Simulation summary

With r2SCAN meta-GGA, we obtain for WC-type RuB a magnetic moment per atom of 0.00 μ_B/atom. Calculations on chalcopyrite AgGaS2 [I-42d] with r²SCANh yield a magnetic moment per atom of 0.00 μ_B/atom. With r2SCAN meta-GGA, we obtain for PtOsZr2 [Amm2, no. 38] a magnetic moment per atom of 0.00 μ_B/atom. Calculations on α-Sm2S3 [Pnma, no. 62] with DFT (PBE) (remark: 4f moments left out) yield a magnetic moment per atom of 0.00 μ_B/atom. Calculations on Co2ZnNa2O5 [Cm, no. 8] with r2SCAN meta-GGA yield a magnetic moment per atom of 0.00 μ_B/atom. Calculations on MgCN2 [C2/m, no. 12] with r2SCAN meta-GGA yield a magnetic moment per atom of 0.00 μ_B/atom. Calculations on PtNa2Se2 [Cmc21, no. 36] with rev-vdW-DF2 yield a magnetic moment per atom of 0.00 μ_B/atom. With DFT (PBE), we obtain for AgBa2BSe4 [I-42m, no. 121] a magnetic moment per atom of 0.00 μ_B/atom. Calculations on Zn2Ca [I41/amd, no. 141] with DFT (PBE) yield a magnetic moment per atom of 0.00 μ_B/atom. With r2SCAN meta-GGA, we obtain for Fe2AgO4 [R3m, no. 160] a magnetic moment per atom of 0.85 μ_B/atom. Calculations on FeMn2F7 [C2/m, no. 12] with r²SCAN+U yield a magnetic moment per atom of 0.50 μ_B/atom. With r²SCAN+rVV10, we obtain for InLa2Se4Br [C2/m, no. 12] a magnetic moment per atom of 0.00 μ_B/atom. With r2SCAN meta-GGA, we obtain for SrNpF5 [Cc] (remark: the magnetic order is undecided) a magnetic moment per atom of 0.57 μ_B/atom. With r²SCAN+U, we obtain for FeCsSiO4 [P31c, no. 159] a magnetic moment per atom of 0.00 μ_B/atom. With r2SCAN meta-GGA, we obtain for Cs3RbCr2O8 [P-3m1] a magnetic moment per atom of 0.00 μ_B/atom. Calculations on CaK4Te3 [I4/mcm, no. 140] with DFT (PBE) yield a magnetic moment per atom of 0.00 μ_B/atom. Calculations on LuTl2NaF6 [C2/m, no. 12] with HSE06 hybrid DFT yield a magnetic moment per atom of 0.00 μ_B/atom. With r2SCAN meta-GGA, we obtain for Os2ScLu [Fm-3m, no. 225] a magnetic moment per atom of 0.00 μ_B/atom. With r²SCAN+U, we obtain for LuCrO3 [R-3] a magnetic moment per atom of 0.00 μ_B/atom. Calculations on CsMoC2O6 [R-3, no. 148] with r2SCAN meta-GGA yield a magnetic moment per atom of 0.00 μ_B/atom. With r²SCAN+rVV10, we obtain for KRbO [R-3m, no. 166] a magnetic moment per atom of 0.00 μ_B/atom. Calculations on RaCsI3 [P63/mmc, no. 194] with r²SCAN+rVV10 yield a magnetic moment per atom of 0.00 μ_B/atom. Calculations on Mo2Hf [P63/mmc, no. 194] with r2SCAN meta-GGA yield a magnetic moment per atom of 0.00 μ_B/atom. Calculations on Cr2P [P-62m] with r2SCAN meta-GGA yield a magnetic moment per atom of 0.32 μ_B/atom. With r2SCAN meta-GGA, we obtain for LiTl2Br6 [P-1] a magnetic moment per atom of 0.00 μ_B/atom. Calculations on BeCu2Os3Sc3 [Imma, no. 74] with r2SCAN meta-GGA yield a magnetic moment per atom of 0.00 μ_B/atom. With r²SCAN+rVV10, we obtain for SnFr4Te2Se [Cm, no. 8] a magnetic moment per atom of 0.00 μ_B/atom. With r2SCAN meta-GGA, we obtain for Ti4La3O12 [Amm2, no. 38] a magnetic moment per atom of 0.00 μ_B/atom. Calculations on BiRuF6 [R-3] with r2SCAN meta-GGA yield a magnetic moment per atom of 0.00 μ_B/atom. With r²SCAN+U, we obtain for Ce3Na4Cs5F18 [P21, no. 4] (remark: the magnetic order is undecided) a magnetic moment per atom of 0.10 μ_B/atom. Calculations on Re2FeMnO8 [P1, no. 1] with r²SCAN+U yield a magnetic moment per atom of 0.00 μ_B/atom. With r²SCAN+U, we obtain for PdCoK2F6 [Fm-3m, no. 225] a magnetic moment per atom of 0.10 μ_B/atom.